Computed values

At the DFT-r2SCAN level, a Ga atom (bonded to 5 O; 2.89 Å from the defect) at interstitial H (charge +1; as a hydroxyl; nearest metals Zn at 2.3 Å, Zn at 2.3 Å, Zn at 2.5 Å, In at 2.6 Å and Ga at 2.9 Å) in amorphous InGaZnO4 (remark: not checked against measurements; a learned potential made the glass; without the cell's charged background, about 0.2 eV higher per unit of positive charge; with the core hole its sign may differ) shows an initial-state Ga 1s core-level binding energy shift relative to the Ga average in the defect-free film of 0.20 eV and an initial-state ΔBE(Ga 1s) vs. the same atom without the defect of 0.05 eV.